t-Hf₀.₅Zr₀.₅O₂ (101) slab in vacuum (P42/nmc, 6 cation layers), indexed with a 3.6 × 3.6 × 5.2 Å unit cell, Hf and Zr alternating plane by plane, unpassivated faces, 1 Ba at Hf sites plus 1 vacant O site per 45 Å² cell, dopants in the next-to-outermost cation layer by r²SCAN+rVV10 (remark: not checked against measurements; the doped film is only metastable) => average ECN of Ba 7.9, average nearest-neighbor bond length of Ba 2.576 Å, average atoms-in-molecules (AIM) charge on barium 1.54 e, minimum Ba–oxygen vacancy separation 4.08 Å, average change in bond vectors far from the dopants 0.06 Å